First-principles data

## PtAu [P63/mmc]
r²SCAN results
density ρ: 19.92 g/cm^3
⟨d_NN⟩: 2.814 Å
lattice constant a: 2.814 Å
unit-cell parameter c: 9.532 Å
minimum pair distance r_min around Au sites: 2.814 Å

## ordered MgSiPSb₀.₅As₀.₅ [P1, No. 1]
r²SCAN results
density ρ: 3.207 g/cm^3
⟨d_NN⟩: 2.378 Å
lattice constant a: 5.907 Å
lattice parameter b: 5.982 Å
unit-cell parameter c: 6.689 Å
As–neighbour distance averaged over the 4 closest atoms: 2.512 Å

## MgPtRhIn [F4̄3m, No. 216]
r²SCAN results
density ρ: 11.31 g/cm^3
⟨d_NN⟩: 2.752 Å
lattice constant a: 6.355 Å
average of the 8 shortest interatomic distances from the Rh site: 2.752 Å

## InSn [P6₃/mmc, No. 194]
r²SCAN results
density ρ: 6.694 g/cm^3
⟨d_NN⟩: 3.082 Å
lattice constant a: 4.533 Å
unit-cell parameter c: 6.512 Å
average of the 8 shortest interatomic distances from the In site: 3.125 Å

## Ba4Zn2AsP3 [Cm]
HSE06 results
density ρ: 4.829 g/cm^3
⟨d_NN⟩: 2.802 Å
lattice constant a: 14.83 Å
lattice parameter b: 6.448 Å
unit-cell parameter c: 6.828 Å
lattice angle β of the conventional cell: 116.7 deg

## LuSbCl₆ [C2, No. 5]
HSE06+D3 results
density ρ: 3.455 g/cm^3
⟨d_NN⟩: 2.608 Å
lattice constant a: 6.796 Å
lattice parameter b: 11.76 Å
unit-cell parameter c: 6.522 Å
lattice angle β of the conventional cell: 110.0 deg

## Zr₂TiTe₆ [R3̄, No. 148]
r²SCAN+rVV10 results
density ρ: 6.177 g/cm^3
⟨d_NN⟩: 2.822 Å
lattice constant a: 6.800 Å
unit-cell parameter c: 20.05 Å
Zr–neighbour distance averaged over the 6 closest atoms: 2.890 Å

## ordered AgIn₂.₅Al₀.₅ [I4/mmm, No. 139]
r²SCAN results
density ρ: 7.635 g/cm^3
⟨d_NN⟩: 3.137 Å
lattice constant a: 6.387 Å
unit-cell parameter c: 8.710 Å
average of the 12 shortest interatomic distances from the In site: 3.156 Å

## BeZnGe₂Sb₄ [I4̄, No. 82]
r²SCAN results
density ρ: 5.454 g/cm^3
⟨d_NN⟩: 2.532 Å
lattice constant a: 5.988 Å
unit-cell parameter c: 12.00 Å
average of the 4 shortest interatomic distances from the Sb site: 2.597 Å

## Ni2TaAl3 [Cmmm]
r²SCAN results
density ρ: 7.728 g/cm^3
⟨d_NN⟩: 2.590 Å
lattice constant a: 3.843 Å
lattice parameter b: 11.51 Å
unit-cell parameter c: 3.685 Å
average of the 12 shortest interatomic distances from the Ni site: 2.662 Å

## SiPtO4 [Cmmm]
r²SCAN results
density ρ: 8.469 g/cm^3
⟨d_NN⟩: 1.819 Å
lattice constant a: 6.203 Å
lattice parameter b: 6.236 Å
unit-cell parameter c: 2.911 Å
average of the 6 shortest interatomic distances from the Si site: 1.806 Å

## W₂VC₃ [Cm, No. 8]
r²SCAN results
density ρ: 12.54 g/cm^3
⟨d_NN⟩: 2.151 Å
lattice constant a: 7.477 Å
lattice parameter b: 2.892 Å
unit-cell parameter c: 5.712 Å
lattice angle β of the conventional cell: 102.8 deg

## CuAu-ordered Al₀.₅Ga₀.₅N
r²SCAN results
density ρ: 4.746 g/cm^3
⟨d_NN⟩: 1.906 Å
Al–neighbour distance averaged over the 4 closest atoms: 1.891 Å
Ga–neighbour distance averaged over the 4 closest atoms: 1.951 Å

## CoRh₃Sn₈ [P422, No. 89]
r²SCAN results
density ρ: 9.447 g/cm^3
⟨d_NN⟩: 2.760 Å
lattice constant a: 6.406 Å
unit-cell parameter c: 5.643 Å
average of the 10 shortest interatomic distances from the Rh site: 2.798 Å

## Ti₄MoCo₅ [P4/mmm, No. 123]
GGA-PBEsol results
density ρ: 7.691 g/cm^3
⟨d_NN⟩: 2.511 Å
lattice constant a: 2.831 Å
unit-cell parameter c: 15.68 Å
average of the 14 shortest interatomic distances from the Mo site: 2.781 Å

## ordered In₁.₅Al₀.₅AsBi [P3m1, No. 156]
r²SCAN results
density ρ: 6.149 g/cm^3
⟨d_NN⟩: 2.681 Å
lattice constant a: 4.448 Å
unit-cell parameter c: 14.80 Å
average of the 4 shortest interatomic distances from the Bi site: 2.850 Å

## ordered MoS₀.₅Se₀.₅Te [Pm, No. 6]
r²SCAN+rVV10 results
density ρ: 6.762 g/cm^3
⟨d_NN⟩: 2.545 Å
lattice constant a: 6.148 Å
lattice parameter b: 3.354 Å
unit-cell parameter c: 6.649 Å
lattice angle β of the conventional cell: 91.30 deg

## nickel tungstate [P1̄, No. 2]
r²SCAN results
remark: not the ground state
density ρ: 8.004 g/cm^3
⟨d_NN⟩: 1.874 Å
lattice parameter b: 4.902 Å
unit-cell parameter c: 5.661 Å
average of the 4 shortest interatomic distances from the Ni site: 2.039 Å

## Ta₂WB₄ [Immm, No. 71]
r²SCAN results
density ρ: 13.83 g/cm^3
⟨d_NN⟩: 2.044 Å
lattice constant a: 3.119 Å
lattice parameter b: 3.259 Å
unit-cell parameter c: 13.91 Å
average of the 12 shortest interatomic distances from the W site: 2.437 Å

## NbCrC₂ [P4/mmm, No. 123]
r²SCAN results
density ρ: 6.734 g/cm^3
⟨d_NN⟩: 2.165 Å
Nb–neighbour distance averaged over the 6 closest atoms: 2.184 Å
Cr–neighbour distance averaged over the 6 closest atoms: 2.184 Å

## ordered Cs₀.₅K₀.₅SbS₀.₅Se₁.₅ [P1, No. 1]
HSE06 results
density ρ: 3.739 g/cm^3
⟨d_NN⟩: 2.744 Å
lattice constant a: 7.046 Å
lattice parameter b: 7.055 Å
unit-cell parameter c: 7.150 Å
K–neighbour distance averaged over the 6 closest atoms: 3.539 Å

## SrNiCu₂ [R3m, No. 160]
r²SCAN results
density ρ: 5.958 g/cm^3
⟨d_NN⟩: 2.520 Å
lattice constant a: 4.135 Å
unit-cell parameter c: 15.44 Å
average of the 2 shortest interatomic distances from the Sr site: 2.875 Å

## CrGa₂O₄ [P3̄m1, No. 164]
r²SCAN+rVV10 results
density ρ: 5.343 g/cm^3
⟨d_NN⟩: 1.912 Å
lattice constant a: 3.156 Å
unit-cell parameter c: 9.205 Å
mean first-shell distance at the O site: 1.971 Å

## Na2AgAuS2 [P-6m2]
r²SCAN results
density ρ: 5.583 g/cm^3
⟨d_NN⟩: 2.690 Å
lattice constant a: 4.272 Å
unit-cell parameter c: 7.808 Å
average of the 3 shortest interatomic distances from the S site: 2.466 Å